DFT results

bare W(110), reaction [S]* + SiH2I2 → I* + [S]SiH2I* at a full inhibitor layer of butanethiol (bound by BuSH → C4H9* + S* + ½ H2; 2.7 per nm²), 1.48 nm² cell by r2SCAN+rVV10 -> reacting Si-S distance at the transition state 2.72 Å, reacting Si-I distance at the transition state 2.73 Å, reacting I-W distance at the transition state 2.75 Å